Computed values

Calculations on a freestanding (010)-oriented HfO₂ thin film 6 cation layers thick, cut from the ferroelectric orthorhombic Pca2_1 phase (polar axis along c, under +3% biaxial strain, clean surfaces) with r2SCAN+rVV10 (remark: this method missed its lab check; it may have no barrier to the lower form; only metastable) yield a change from the bulk in the spacing between cation layers 1 and 2 (counted from the surface, mean of both faces) of -5.0 %, a change from the bulk in the spacing between cation layers 2 and 3 (counted from the surface, mean of both faces) of 0.6 % and a change from the bulk in the spacing between cation layers 3 and 4 (counted from the surface, mean of both faces) of -1.6 %.